We ran r²SCAN on the F_O–C_O center in α-quartz silicon(IV) oxide in P3_221 (spin state with total moment 1 μB for defect charge +2 and 0 μB for defect charge +1, metastable form of the defect at charge +1) (remark: one charge is never the lowest (negative U); a lower electronic state was found; the pair isn't bound at some charges; such energies were too low in their lab check) and found that its vertical emission energy for radiative capture of an electron by the defect in charge state +2 is 2.42 eV and its E_abs for hole photoemission to the valence band from q = +2 (vertical) is 4.19 eV.

We ran r²SCAN on Li dissolved in MoN (molybdenum mononitride) in Pnma (rich limits from the elemental reference phases or the onset of spontaneous vacancy formation, neglecting secondary compound phases) (remark: not checked against measurements; the perfect host can distort, which makes this less sure; this route is in doubt) and found that its equilibrium interstitial diffusion activation energy Q in the Mo-rich limit, measured from its lowest-energy site is 5.92 eV and its equilibrium interstitial diffusion activation energy Q in the N-rich limit, measured from its lowest-energy site is 6.94 eV.

We ran r²SCAN on Ru at the coincidence-site interface joining Rh(111) to TiN(001) (interfacial solute density of one atom per 1.00 nm², 16:11 surface cells in coincidence at 4.3°, TiN side strained by 2.4% and -0.8%) (remark: not checked against measurements; an idealized interface, with no sites tried inside the TiN; the host has moments that may be an artifact) and found that its free-surface segregation energy of a solute from a substitutional site in bulk Rh to the TiN fracture surface (negative if bound) is 3.00 eV.

We ran r²SCAN on the N_O–In_Sn center in rutile tin(IV) oxide in P4_2/mnm (charge +4, C1 symmetry, local vibrational mode: the 3rd highest of 4) (remark: its lab check passed, but had no case like this; may lie within the host's longitudinal optical band) and found that its harmonic vibrational wavenumber is 815 cm⁻¹ and its harmonic LVM frequency (defect nitrogen as ¹⁵N instead of ¹⁴N) is 811 cm⁻¹.

When the Si_i defect in ordered ZnSe0.25S0.75 in P-43m (ordered alloy) is calculated with r2SCAN with HSE06 band edges (remark: a lower state may be missing; a charge may not be stable), the E_ZPL (electron capture, initial charge +1) is 1.53 eV, the Franck–Condon shift for electron capture at charge +1 is 0.46 eV, the average phonon energy for electron capture in charge state +1 is 39 meV, the lower limit on the Huang–Rhys factor for electron capture by a center of charge +1 is 11.7, the classical barrier for nonradiative electron capture in the +1 charge state is 0.63 eV and the PL FWHM (300 K, electron capture, initial charge +1) is 0.40 eV.

We ran rev-vdW-DF2 on Al(CH3CH(CH2)CH3)F* and F* formation from Al(CH3CH(CH2)CH3)F2* on the RuAl(110) surface terminated by aluminum and ruthenium (remark: this method puts whole depositions too far uphill) and found that its ΔEr (each adsorbed species calculated separately) is 0.54 eV.

When the Ir_Al defect in alpha-aluminium oxide (charge -2, spin 1, about C3 symmetry, nucleus: Ir with 6 O at 2.13 to 2.32 Å, part of the defect and with the most spin) is calculated with DD-PBE0 on HSE06 geometries (remark: transition-metal guests' couplings missed their lab check; this charge is never the stable one; the orbital term is left out, and may be large; the isotropic part lacks core polarization), the anisotropic ¹⁹³Ir hyperfine constant b (A∥ = a + 2b) is -2.51 MHz.

We ran ωB97M-V/C-PCM//B3LYP-D4 on aqueous oxidation of an edge SiF2-Si linkage in an H-terminated 10-atom Si cluster that represents the (100) surface, by H2O2 in the presence of HCl (explicit solvation +3 H2O, 1 M etchant, components pre-bound, alternative to the lowest path located, one-step oxidation) (remark: this method missed its lab check) and found that its maximum Gibbs energy rise from the reactants or any minimum to a later transition state at 25 °C is 98.3 kJ/mol.